Calculated properties

tausonite (TiSrO3), Ca substituting for Ti, with the pure elements as reservoirs by hybrid DFT (HSE06) (remark: a hybrid suits this metal reservoir poorly; not checked against measurements) => formation energy with Fermi level in mid gap 4.87 eV, most stable charge with Fermi level in mid gap -2 e, formation energy with Fermi level at valence band top (charge 0) 6.66 eV, formation energy with Fermi level at valence band top (charge -2) 8.20 eV
1T-HfS2 (#164), Cu substituting for Hf, with the pure elements as reservoirs by r²SCAN+rVV10 with HSE06 band edges (remark: not checked against measurements) => formation energy with Fermi level in mid gap 6.47 eV, most stable charge with Fermi level in mid gap -1 e
InN, K interstitial, with the pure elements as reservoirs by rev-vdW-DF2 with HSE06 band edges (remark: an unsure finite-size correction; a lower state may be missing; not checked against measurements) => formation energy with Fermi level in mid gap 2.64 eV, most stable charge with Fermi level in mid gap 1 e
ordered Mg0.125Zn0.875Se (#216), F substituting for Se, an ordered alloy, on the 16e site with 3 Zn + 1 Mg neighbours at a mean 2.47 Å, with the pure elements as reservoirs by r²SCAN with HSE06 band edges (remark: not checked against measurements) => formation energy with Fermi level in mid gap -1.82 eV, most stable charge with Fermi level in mid gap 1 e
luzonite Ga0.75Al0.25As, Ta interstitial, an ordered alloy, with the pure elements as reservoirs by r²SCAN with HSE06 band edges (remark: a lower state may be missing; not checked against measurements) => formation energy with Fermi level in mid gap 3.87 eV, most stable charge with Fermi level in mid gap 2 e
zinc-blende GaP (F-43m), interstitial Ar, with the pure elements as reservoirs by rev-vdW-DF2 with HSE06 band edges (remark: a lower state may be missing; not checked against measurements) => formation energy with Fermi level in mid gap 5.45 eV, most stable charge with Fermi level in mid gap 0.00 e
corundum-type Ga2O3, Ir substituting for Ga, with the pure elements as reservoirs by hybrid DFT (HSE06) (remark: a hybrid suits this metal reservoir poorly; not checked against measurements) => formation energy with Fermi level in mid gap 3.67 eV, most stable charge with Fermi level in mid gap 1 e, formation energy with Fermi level at valence band top (charge +3) -0.88 eV, formation energy with Fermi level at valence band top (charge +2) -0.08 eV, formation energy with Fermi level at valence band top (charge +1) 1.35 eV, formation energy with Fermi level at valence band top (charge 0) 3.74 eV
rhombohedral AlLaO3 (#167), Ga substituting for Al, with the pure elements as reservoirs by rev-vdW-DF2 with HSE06 band edges (remark: not checked against measurements) => formation energy with Fermi level in mid gap 3.44 eV, most stable charge with Fermi level in mid gap 0.00 e
MgZn3Se4 (P-43m), Sr on Mg's site, an ordered alloy, with the pure elements as reservoirs by hybrid DFT (HSE06) (remark: not checked against measurements) => formation energy with Fermi level in mid gap -0.06 eV, most stable charge with Fermi level in mid gap 0.00 e, formation energy with Fermi level at valence band top (charge +2) -0.10 eV, formation energy with Fermi level at valence band top (charge 0) -0.06 eV
rock-salt PbSe, Cu substituting for Pb, with the pure elements as reservoirs by hybrid DFT (HSE06) (remark: not checked against measurements) => formation energy with Fermi level in mid gap 0.92 eV, most stable charge with Fermi level in mid gap -1 e, formation energy with Fermi level at valence band top (charge -1) 1.28 eV
ceria (CeO2), Ni substituting for Ce, with the pure elements as reservoirs by r²SCAN with HSE06 band edges (remark: not checked against measurements) => formation energy with Fermi level in mid gap 10.79 eV, most stable charge with Fermi level in mid gap -1 e
ordered Ga0.875Al0.125As (#216), Ti interstitial, an ordered alloy, with the pure elements as reservoirs by rev-vdW-DF2 with HSE06 band edges (remark: a lower state may be missing; not checked against measurements) => formation energy with Fermi level in mid gap 1.68 eV, most stable charge with Fermi level in mid gap 1 e
ZrSiO4 (I41/amd), interstitial Ru, with the pure elements as reservoirs by r²SCAN with HSE06 band edges (remark: a lower state may be missing; not checked against measurements) => formation energy with Fermi level in mid gap 4.83 eV, most stable charge with Fermi level in mid gap 2 e
ordered Ga0.25Al0.75P (#215), Au substituting for Al, an ordered alloy, with the pure elements as reservoirs by r²SCAN with HSE06 band edges (remark: not checked against measurements) => formation energy with Fermi level in mid gap 3.07 eV, most stable charge with Fermi level in mid gap -1 e
orthorhombic Sb2Se3 (#62), Te substituting for Se, on the 4c site with 3 Sb neighbours at a mean 2.87 Å, with the pure elements as reservoirs by rev-vdW-DF2 with HSE06 band edges (remark: not checked against measurements) => formation energy with Fermi level in mid gap 0.41 eV, most stable charge with Fermi level in mid gap 0.00 e
rhombohedral BaTiO3 (R3m), Br on O's site, with the pure elements as reservoirs by r²SCAN with HSE06 band edges (remark: not checked against measurements) => formation energy with Fermi level in mid gap 4.04 eV, most stable charge with Fermi level in mid gap 1 e